Tl5RbCl5Br [Pmmm], -2.4% biaxial strain parallel to (001)
functional: GLLB-SC
hole mass (harmonic mean over directions): 0.547 m_e

LiZnB2 [P-6m2], pressurized to 6 GPa
functional: PBE
density of states within about 0.2 eV of the Fermi level: 0.142 states/eV per atom

TiSn2S5Se [P3m1]
functional: PBE+D3(BJ)
shear modulus (Hill average): 24.97 GPa
Young's modulus (Hill average): 61.65 GPa
elastic constant C11: 129.3 GPa
elastic constant C12: 32.04 GPa
elastic constant C13: 14.00 GPa
elastic constant C33: 37.14 GPa

GaS, 2D slab, in-plane uniaxial ε = +6%, ⊥ shortest lattice translation
functional: PBEsol
energy relative to the unstrained cell: 23.75 meV/atom
uniaxial stress, positive in tension: 4.490 N/m

CoVRhO4 [Imma]
functional: PBE+U
volume: 11 Å³ per atom

Fe14CoNi [Cmmm], -0.5% biaxial strain in the (001) plane
functional: MACE-MPA-0 (machine-learned potential)
energy relative to the unstrained cell: 0.714 meV/atom
mean in-plane stress, positive in tension: -1.955 GPa

Sc2Pt3Si2 [Pbam], +1.5% biaxial strain parallel to (010)
functional: PBE
density of states within about 0.4 eV of the Fermi level: 0.266 states/eV per atom
energy relative to the unstrained cell: 6.693 meV/atom
mean in-plane stress, positive in tension: 4.240 GPa

InGaAlN3 [Cm], -1% biaxial strain parallel to (001)
functional: WC
theoretical smallest direct gap: 1.388 eV

Ge3N4 [I-43d]
functional: revTPSS
energy relative to the P63/m structure: 40.06 meV/atom

Zn5HgS6 [P3m1]
functional: r²SCAN
density: 4.850 g/cm³
mean distance to the nearest neighbour: 2.347 Å
lattice constant a: 3.852 Å
lattice constant c: 19.18 Å
mean distance from the Zn site to its 4 nearest neighbours: 2.347 Å

Sc3Al2N5 [R-3m], -1.5% biaxial strain in the (0001) plane
functional: PBEsol
theoretical smallest direct gap: 1.099 eV

TaNbO5 [P2/m], +3.38% shear, axes [010] and [100]
functional: PET-MAD-S 1.6 (machine-learned potential)
energy relative to the unstrained cell: 0.211 meV/atom
shear stress: 1.833 GPa

PdAuGe2 [Pmn21]
functional: RPBE
density of states within about 0.2 eV of the Fermi level: 0.386 states/eV per atom

MoPt [P4/mmm], fixed CoPt cell
functional: PBEsol
density of states within about 0.2 eV of the Fermi level: 1.088 states/eV per atom
mean Fermi velocity: 4.283 10⁵ m/s

InAlSb2 [P-4m2], -1.5% biaxial strain in the (001) plane
functional: r²SCAN
energy relative to the unstrained cell: 3.470 meV/atom
mean in-plane stress, positive in tension: -1.175 GPa

ZrAlN2 [P-3m1]
functional: LDA
density of states within about 0.2 eV of the Fermi level: 0.246 states/eV per atom
mean Fermi velocity: 6.944 10⁵ m/s